We ran r²SCAN on ε-NbN (P63/mmc) and found that its reflectance (λ = 450 nm) is 43 %, its reflectance (λ = 550 nm) is 50 %, its reflectance (λ = 633 nm) is 48 % and its reflectance (λ = 650 nm) is 47 %.
We ran r²SCAN on Hg₂Fr₂F₇ (C2/m, no. 12) and found that its reflectance (λ = 450 nm) is 7 %, its reflectance (λ = 550 nm) is 7 %, its reflectance (λ = 633 nm) is 7 % and its reflectance (λ = 650 nm) is 10 %.
We ran r²SCAN on PtRhHf₂ (Pmc2₁, no. 26) and found that its reflectance (λ = 450 nm) is 49 %, its reflectance (λ = 550 nm) is 47 %, its reflectance (λ = 633 nm) is 47 % and its reflectance (λ = 650 nm) is 47 %.
We ran r²SCAN on Ga₆PdCa (P4/mmm, no. 123) and found that its reflectance (λ = 450 nm) is 62 %, its reflectance (λ = 550 nm) is 59 %, its reflectance (λ = 633 nm) is 59 % and its reflectance (λ = 650 nm) is 59 %.
When Sn₂Ni₂La₃ (Immm, no. 71) is calculated with r²SCAN, the reflectance (λ = 450 nm) is 43 %, the reflectance (λ = 550 nm) is 47 %, the reflectance (λ = 633 nm) is 46 % and the reflectance (λ = 650 nm) is 47 %.
When Ga₂Au₂La (I4/mmm, no. 139) is calculated with r²SCAN, the reflectance (λ = 450 nm) is 44 %, the reflectance (λ = 550 nm) is 58 %, the reflectance (λ = 633 nm) is 59 % and the reflectance (λ = 650 nm) is 60 %.
When Pt₃Ho (Pm-3m, no. 221) is calculated with r²SCAN, the reflectance (λ = 450 nm) is 66 %, the reflectance (λ = 550 nm) is 57 %, the reflectance (λ = 633 nm) is 46 % and the reflectance (λ = 650 nm) is 45 %.
We ran r²SCAN on Sr4SnRuO8 (P4/mmm) and found that its reflectance (λ = 450 nm) is 15 %, its reflectance (λ = 550 nm) is 17 %, its reflectance (λ = 633 nm) is 13 % and its reflectance (λ = 650 nm) is 13 %.